{"formula": "H|Ge1Si1|H at +0.02% strain with 8.5×10¹² holes per cm²", "xc": "LDA (charged gate)", "Stark shift of the band gap [meV]": 11}